DFT results

theta-Al2O3, (110)-oriented surface, 5.7 Å thick / r2SCAN meta-GGA / ionisation energy 7.49 eV
GeSb2Te4, ultrathin sheet / DFT-LDA / ionisation energy 5.07 eV